First-principles data

When tetragonal GeS₂ [P4₂/nmc, #137] is calculated with r²SCAN+rVV10 with independent particles and HSE06's gap, where absorption reaches 1 per μm (remark: by direct transitions alone, 0.33 eV above the indirect gap), the photon energy at which absorption reaches 1 per μm is 2.59 eV.

When rhombohedral RbHTe [R3m, #160] is calculated with DD-r²SCANH with spin-orbit coupling, the excess of the least direct gap over the band gap by DD-r2SCANH is 0.00 eV.